Simulation summary

According to RPBE//rev-vdW-DF2, decomposition of surface-bound SiH$_{3}$OC(CH$_{3}$)(CHC(CH$_{3}$)(O)) to adsorbed acetylacetonate and adsorbed SiH$_{3}$ on molybdenum (111) (acac: acetylacetonate) (remark: a lower, chelated state may have been missed; it probably has a faster way to split; only an estimate, as no saddle converged; the top lies below the separated reactants or products) has an activation barrier from the adsorbed reactant of -0.03 eV.
At the PBE0-D3(BJ)//ωB97X-D3(BJ) level, the gas-phase ion-pair formation e⁻ + HfCl2(OH)2 → HfCl2(OH)⁺ + OH⁻ + e⁻ (remark: not checked against measurements) shows a thermochemical threshold energy at 0 K of 11.33 eV.
According to r2SCAN+rVV10, the removal of one surface atom as Pt(g) on initially bare Pt(111), after adsorbing 22.5 O per nm² (0.80 nm² cell) (remark: not checked against measurements; a rebuilt layer, which a real surface needn't reach; an upper bound) has a removal energy (at the easiest site found, with any ligands taken from the surface) of 5.40 eV.
At the HSE06 hybrid DFT level, Ti diffusing interstitially in monoclinic ZrO$_{2}$ (P2$_{1}$/c, #14) (path: the lowest for long-range travel along one line, charge +4) (remark: a rival form or path lies close; not checked against measurements) shows a lowest principal value of the saddle's elastic dipole less the ground state's orientation average (positive if it expands the crystal) of -7.7 eV, a middle principal value of the saddle's elastic dipole less the ground state's orientation average (positive if it expands the crystal) of 10.2 eV and a highest principal value of the saddle's elastic dipole less the ground state's orientation average (positive if it expands the crystal) of 22.6 eV.
According to ωB97M-V/SMD//B3LYP-D4, TS1 of Si-N scission by H$_{3}$PO$_{4}$(aq) (silicon nitride modeled as the cluster Si(NH$_{2}$)$_{2}$F-NHSiH$_{3}$) (2 further explicit waters, etchant at 1 mol/L, associative path; at this point: Si-O forms) has a Si-N Wiberg bond order (bond to the leaving group) of 0.83, an intrinsic atomic orbital charge on the central Si of 1.89 e, an intrinsic atomic orbital charge on the leaving N of -1.20 e and a Si-O Wiberg bond order (forming bond) of 0.06.
At the optB86b-vdW level, a bilayer of MoSSe (Se-Mo-S from the bottom) on MoSe2 sliding from AbA BcB to AbA CaC stacking (bottom-up stacking notation, uppercase anions, strained into a commensurate 1×1 cell) (remark: not checked against measurements) shows a lattice constant of 3.257 Å, a change in the electrostatic potential step (vacuum above minus below) of 90.2 mV and a switchable 2D polarization (half the magnitude of the change in the vertical dipole per area) of 0.399 pC/m.
According to r2SCAN+rVV10, t-BaTiO$_{3}$(001) (space group P4mm) between Ru-terminated RuAl(001) electrodes in short circuit (16 cation planes thick, ending in TiO2 below and BaO above, CsCl-type RuAl strained to fit the film, abrupt single-domain model, polarized toward the top interface) (remark: not checked against measurements; the electrode is strained by up to 5.9%; carriers spilled into the film in r2SCAN+rVV10, so barriers and fields reflect a pinned band edge, not the interface) has an out-of-plane polarization in the film's middle as a share of the bulk's of 64 %.
According to r2SCAN meta-GGA, Cu-doped Σ9 (114)[1$\bar{1}$0] symmetric tilt grain boundary of fcc Rh (A = 1.23 nm² per solute) (remark: not checked against measurements; the host has moments that may be an artifact; the fracture surfaces are metastable) has a free-surface segregation energy from a substitutional site in bulk Rh (negative if bound) (solute left where the cleavage finds it) of -0.53 eV.
According to harmonic transition-state theory on rev-vdW-DF2, the bond-breaking step that turns adsorbed SiClF$_{3}$ into adsorbed SiF$_{3}$ plus chlorine adatom on Co/Si-terminated CoSi(100) (remark: this method missed its lab check on barriers; DFT didn't follow the whole path) has a log10 of the forward rate constant in s⁻¹ (200 °C) of 7.9, a log10 of the forward rate constant in s⁻¹ (300 °C) of 8.6, a log10 of the forward rate constant in s⁻¹ (400 °C) of 9.1, a log10 of the backward rate constant in s⁻¹ (300 °C, per site at unit coverages) of -0.2 and a log10 of the reaction probability per collision from the gas (300 °C) of -4.1.
According to r2SCAN+rVV10, the band of the Si-O stretch of OH bonded to Si (mixed with the motion of the slab's own bonds; bend of OH bonded to Si; one mode per cell) at the reacting site before the step O-HfCl3* + H2S → O-HfCl2(SH)* + HCl (earlier: HfCl4 binds at O-H and loses Cl as HCl) on α-cristobalite SiO2(101) with 4.9 single silanols per nm² (1.6 nm² cell) (remark: not checked against measurements) has an infrared intensity (per cell, field normal to the surface) of 10 km/mol.
At the PBE0-D4//rev-vdW-DF2 level, solid Zn(C10H22N2)Cl2 (C10H22N2 has SMILES CN(C)C1CCCCC1N(C)C) (molecular crystal, space group P21/c, 4 formula units per primitive cell, an ordered model of a disordered crystal) (remark: the same calculation in rev-vdW-DF2 missed its lab check on differences between like compounds) shows a static sublimation energy (no vibrations) of 128.5 kJ/mol, a sublimation enthalpy at 298 K (estimated as the static energy minus 2RT) of 123.5 kJ/mol and a D4 dispersion part of the static sublimation energy of 92.6 kJ/mol.
According to ωB97M-V//ωB97X-D3(BJ), gaseous CrCl3⁻ (anion of: chromium trichloride) has a ground-state spin multiplicity of 5.